Computed values

Q: What does TASK give for the (111) face of Cs2ThCl6 [Fm-3m, #225] (6.2 Å thin film)?
A: The electron affinity is 1.62 eV.

Q: What does r²SCAN give for the (110) face of Ca2Hf3O8 [C2/m, #12] (16.4 Å thin film)?
A: The electron affinity is 1.83 eV.

Task: estimate the r²SCAN+D3(BJ)-ATM result for the (100) surface of Cs2RhF4Cl2 [I4/mmm] (6.9 Å film).
Answer: electron affinity 6.08 eV

Task: estimate the GGA-PBEsol result for the (100) surface of CoVO4 [C2/m] (16.6 Å film).
Answer: electron affinity 7.32 eV

Task: estimate the r²SCAN+rVV10 result for the (100) surface of Cs2OsO2Cl4 [I4/mmm] (7.2 Å film).
Answer: electron affinity 4.18 eV

Q: What does r²SCAN+D3(BJ) give for a 2D slab of GaTeSiAs [P3m1, #156] (number of layers: 2) (remark: doubtful)?
A: The electron affinity is 4.48 eV.

Task: estimate the TASK result for the (010) face of Al2NP [Cm, #8] (8.7 Å thin film).
Answer: electron affinity 3.44 eV

Task: estimate the HISS+SOC result for the (100) face of HgSe [Pmmn, #59] (10.8 Å thin film).
Answer: electron affinity 4.67 eV

Task: estimate the HISS result for the (100) face of GdCuOSe [P4/nmm, #129] (7.8 Å thin film).
Answer: electron affinity 2.17 eV

Task: estimate the AM05 result for the (001) face of rock-salt SrS (9.0 Å thin film).
Answer: electron affinity 1.53 eV

Q: What does BEEF-vdW give for the (110) face of BaZrF6 [Cmme, #67] (9.5 Å thin film)?
A: The electron affinity is 2.22 eV.

Q: What does HSE give for the (100) surface of In5P2As3 [C2] (14.2 Å film)?
A: The electron affinity is 3.52 eV.

Task: estimate the mBEEF result for the (100) surface of In2GaAsSb2 [I-4m2] (8.8 Å film).
Answer: electron affinity 4.13 eV

Q: What does r²SCAN give for the (001) face of Ca2GeS4 [Fddd, #70] (3.8 Å thin film)?
A: The electron affinity is 3.40 eV.

Q: What does GGA-PBEsol give for the (010) surface of Ca2GaGeAs [P21/m] (4.1 Å film)?
A: The electron affinity is 2.60 eV.

Task: estimate the HSE result for the (101) face of La2Zr2O5Te2 [I4/mmm, #139] (8.1 Å thin film).
Answer: electron affinity 1.89 eV

Task: estimate the mBEEF result for the (010) face of Ag2HgGeS3Te [Cm, #8] (12.0 Å thin film).
Answer: electron affinity 4.94 eV

Q: What does GGA-PBEsol give for the (110) face of CsTiSeS2 [P-1, #2] (3.4 Å thin film)?
A: The electron affinity is 3.33 eV.

Task: estimate the GGA-PBEsol result for the (010) face of Ca5MgS6 [C2/m, #12] (5.9 Å thin film).
Answer: electron affinity 2.43 eV

Q: What does GGA-PBEsol give for the (100) face of GaAl2As3 [Cmc21, #36] (12.0 Å thin film)?
A: The electron affinity is 4.05 eV.

Q: What does MGGAC give for a sheet of ScBi2SbTe6 [Pm] (2 layers) (remark: doubtful)?
A: The electron affinity is 4.81 eV.

Q: What does WC give for the (100) face of In2S3 [P21/m, #11] (12.4 Å thin film)?
A: The electron affinity is 5.73 eV.

Task: estimate the r²SCAN+D3(BJ) result for a 2D slab of orthorhombic CuGeO3 (number of layers: 2) (remark: not the ground state).
Answer: electron affinity 5.70 eV

Q: What does GGA-PBEsol give for the (110) face of CuGe3As4 [Pmn21, #31] (10.4 Å thin film)?
A: The electron affinity is 4.64 eV.

Task: estimate the HSE06+D3 result for a 2D slab of H3OBr [R3m, #160] (number of layers: 3) (remark: doubtful).
Answer: electron affinity 3.25 eV

Q: What does WC give for the (100) face of BeZnS2 [Pna21, #33] (6.2 Å thin film)?
A: The electron affinity is 3.16 eV.

Q: What does vdW-DF-cx give for a neutral vacant W site (12-fold site) in a sheet of WSTe (36-site supercell)?
A: The electron affinity is 4.51 eV.

Q: What does r²SCAN give for the (010) face of Sr2Bi2O2S3 [C2/m, #12] (5.9 Å thin film)?
A: The electron affinity is 3.52 eV.

Q: What does HSEsol give for the (110) face of InBN2 [I-42d, #122] (6.3 Å thin film)?
A: The electron affinity is 3.81 eV.

Q: What does r²SCAN+D3(BJ)-ATM give for the (010) face of Sc2BiSbO8 [Cmmm, #65] (10.4 Å thin film)?
A: The electron affinity is 6.54 eV.

Q: What does GGA-PBEsol give for a (110)-oriented film of Mg2Sc2MnS6 (about 10 Å thick, orientation given in the ordered crystal's axes, with selenium in place of the outermost sulfur)?
A: The electron affinity is 4.30 eV.

Q: What does mBEEF give for the (001) surface of LiInSi2O6 [C2/c] (7.6 Å film)?
A: The electron affinity is 4.29 eV.